Task: estimate the MACE-MPA-0 (machine-learned potential) result for RuCo2NiSi8 in No. 12.
Answer: energy of formation -0.42 eV per atom

Task: estimate the GGA-PBEsol result for MgTaNbO6 in No. 102 (+2.25% (001) biaxial strain) (remark: without LO-TO splitting).
Answer: top optical phonon 835 cm⁻¹

Q: What does MACE-MPA-0 (machine-learned potential) give for Zr4CdAlC2 in No. 187?
A: The elastic constant C44 is 52.34 GPa.

Q: What does GGA-PBE give for NiAl5 in No. 12 (-4.5% uniaxial deformation along [100])?
A: The density of states within about 0.2 eV of the Fermi level is 0.345 states/eV per atom, the energy relative to the unstrained cell is 9.585 meV/atom and the uniaxial stress, positive in tension is -5.108 GPa.

Q: What does PBEsol+U give for Hf2ZrVO8 in No. 65 ((001) plane strained biaxially by -3.6%, remaining dimensions unchanged)?
A: The largest spin moment on one atom is 0.960 μB.

Q: What does GGA-PBEsol give for a 2D sheet of SnS?
A: The electron affinity is 3.21 eV.

Q: What does PBE+U give for K2NiV2O7 in No. 3?
A: The largest spin moment on one atom is 1.790 μB.

Q: What does MACE-MPA-0 (machine-learned potential) give for Ti2TaWN4 in No. 156?
A: The shear modulus (Hill average) is 135.2 GPa, the Young's modulus (Hill average) is 357.1 GPa, the elastic constant C11 is 584.4 GPa, the elastic constant C12 is 221.7 GPa, the elastic constant C13 is 181.7 GPa and the elastic constant C33 is 657.3 GPa.

Task: estimate the GGA-PBEsol result for La2BiSb3 in No. 39 (-3% (001) biaxial strain).
Answer: longest distance from La to its first shell of neighbours 3.440 Å and strain normal to the (001) plane 1.515 %

Task: estimate the MACE-MPA-0 (machine-learned potential) result for CuZn5O6 in No. 8.
Answer: bulk modulus 127 GPa

Q: What does r2SCAN+D3(BJ) give for TaW3S8 in No. 187?
A: The volume is 18.3 Å³ per atom.

Q: What does PBE+D3(BJ) give for WSeTe in No. 160?
A: The lowest optical phonon at the zone centre (negative if imaginary) is 140.3 cm⁻¹.

Task: estimate the HSEsol result for rhombohedral NaNbO3 in No. 161.
Answer: computed band gap 4.08 eV
In the lab, NaNbO3 (perovskite, Pbcm) shows a band gap of 3.3 eV.

Task: estimate the MACE-MPA-0 (machine-learned potential) result for V3Mn3Sn2 in Pm.
Answer: lowest optical phonon at the zone centre (negative if imaginary) 68.29 cm⁻¹

Task: estimate the PBE0 result for TiPBr in No. 187 (-0.75% (0001) biaxial strain) (remark: doubtful: the step to a band edge, which was taken from another method's bands, may not hold here).
Answer: computed band gap 1.48 eV

Task: estimate the GGA-PBE result for BaSrMn2O6 in P-6m2 (+1.2% uniaxial strain along [1-100]) (remark: not the ground state).
Answer: volume 13.6 Å³ per atom

Task: estimate the LDA (VWN) result for LaNiGa2 in Cmmm.
Answer: density of states within about 0.2 eV of the Fermi level 0.732 states/eV per atom

Task: estimate the RPBE result for NbCrSe2 in No. 187 (remark: not the ground state).
Answer: density of states within about 0.2 eV of the Fermi level 0.381 states/eV per atom, mean Fermi velocity 3.535 10⁵ m/s, spin polarisation near the Fermi level 36.76 % and largest spin moment on one atom 3.695 μB

Q: What does r2SCAN meta-GGA give for FePdNi2 in R3m (-1% uniaxial strain along [0001])?
A: The mean transverse strain is 0.277 %.

Task: estimate the r2SCAN meta-GGA result for MnCoNi in No. 156 (remark: doubtful: it includes the strain energy of another functional's geometry).
Answer: energy of formation 0.35 eV per atom

Q: What does r2SCAN meta-GGA give for ordered Sn0.25Si0.75 in No. 166?
A: The lowest optical phonon at the zone centre (negative if imaginary) is 13.82 cm⁻¹.

Q: What does GGA-PBEsol give for ordered PbZr0.5Ti0.5O3 in No. 107 ((001) plane strained biaxially by -2.4%, remaining dimensions unchanged)?
A: The mean distance to the nearest neighbour is 2.031 Å, the shortest distance from Ti to its first shell of neighbours is 1.832 Å and the longest distance from Ti to its first shell of neighbours is 2.189 Å.

Q: What does GGA-PBE give for ScVNi2 in No. 123?
A: The density of states within about 0.2 eV of the Fermi level is 1.257 states/eV per atom and the mean Fermi velocity is 2.364 10⁵ m/s.

Task: estimate the GGA-PBEsol result for TaC in Fm-3m (on the lattice of PaC) (remark: without LO-TO splitting).
Answer: top optical phonon 73 cm⁻¹

Task: estimate the rev-vdW-DF2 result for Sn2Si4C5Ge in No. 156 (+2% (0001) biaxial strain).
Answer: lattice constant a 3.237 Å, lattice constant c 19.13 Å, density 4.617 g/cm³, mean distance to the nearest neighbour 2.005 Å, shortest distance from Sn to its first shell of neighbours 2.084 Å and longest distance from Sn to its first shell of neighbours 2.287 Å

Q: What does GGA-PBE give for a 2D sheet of GaSe (keeping the GaTe lattice) (remark: doubtful)?
A: The hole mass (harmonic mean over directions) is 1.582 m_e.

Q: What does r2SCAN meta-GGA give for PbAl2SnO6 in P4/mmm?
A: The volume is 10.4 Å³ per atom.

Task: estimate the r2SCAN meta-GGA result for Li2Fe4OF8 in No. 9.
Answer: largest spin moment on one atom 3.680 μB

Q: What does GGA-PBEsol give for Bi4PO4I in No. 12 (-1% (010) biaxial strain)?
A: The lattice constant a is 12.57 Å, the lattice constant b is 3.883 Å, the lattice constant c is 8.071 Å, the density is 9.243 g/cm³, the mean distance to the nearest neighbour is 2.415 Å and the shortest distance from Bi to its first shell of neighbours is 2.209 Å.

Task: estimate the GGA-PBE result for TaNb2P3 in No. 164.
Answer: density of states within about 0.2 eV of the Fermi level 0.727 states/eV per atom

Task: estimate the r2SCAN meta-GGA result for MnFePd3Ni3 in No. 47 (at 4.5 GPa).
Answer: density of states within about 0.2 eV of the Fermi level 0.455 states/eV per atom, spin polarisation near the Fermi level -43.90 % and largest spin moment on one atom 3.894 μB

Task: estimate the HSE06 hybrid DFT result for trigonal K1.5Na0.5CrO4.
Answer: computed smallest direct gap 4.424 eV